Simulation summary

According to WC, CaGeC [P4/nmm] has a density of states within about 0.2 eV of the Fermi energy of 0.257 states/eV per atom.
At the PBEsol level, CuGeSbTe [R3m] (on the lattice of CuGeAsTe) shows a density of states within about 0.2 eV of the Fermi energy of 0.176 states/eV per atom and a mean Fermi speed of 5.691 10⁵ m/s.
According to HSE06, ZrTi4C5 [I4/m] (on the lattice of TaTi4C5) has a theoretical band gap of 0.0 eV.
According to PBEsol, Rb2SeCl6 [Fm-3m] (remark: without LO-TO splitting) has a top zone-centre optical mode of 284 cm-1.
According to BLYP, MgScPdSn [F-43m] (remark: without LO-TO splitting) has a top zone-centre optical mode of 221 cm-1.
According to MACE-MPA-0 (machine-learned potential), K2Na2MgZn3P4 [Fmm2] (+1% uniaxial strain along [100]) has an atomic volume of 22 Å³/atom.
According to HSE06, LiAgGa2Te4 [I-4] has a theoretical Eg (direct) of 1.913 eV.
At the r2SCAN level, NbVAl2 [I4/mmm] shows an atomic volume of 15 Å³/atom.
At the PBEsol level, Ru3TiAl2 [P-3m1] shows a bulk modulus of 227 GPa.
According to GW (G0W0@r2SCAN), YCuSnSe2S [Cc] (+2.4% biaxial strain in the (100) plane) has a theoretical band gap of 1.7 eV.
According to PBEsol, ScAsS3 [R3c] has a lowest ω_opt(Γ) (< 0 if imaginary) of 66.22 cm-1, a relative permittivity εr (electronic contribution, averaged over directions) of 9.324 and a mean long-wavelength refractive index of 3.054.
At the r2SCAN level, SrAgCu2 [R-3m] shows a lattice parameter along the a axis of 4.390 Å, a unit cell dimension c of 15.62 Å, a volumetric mass density of 6.164 g/cc and an average nearest-neighbor distance of 2.672 Å.
According to r2SCAN+D3(BJ), ZnIn2GeO6 [P-3m1] has an atomic volume of 12 Å³/atom.
According to PET-OMAD-S (machine-learned potential), Hg2Zn3S4Se [R3m] (remark: without LO-TO splitting) has a top zone-centre optical mode of 330 cm-1.
According to SOGGA, MgCdO2 [R3m] (remark: doubtful) has a hole eff. mass (directional harmonic avg.) of 0.543 m₀.
At the HSE06@PBE level, CdP4 [P2_1/c] shows a theoretical band gap of 0.8 eV. In experiments on it, the band gap is 1.0 eV (monoclinic).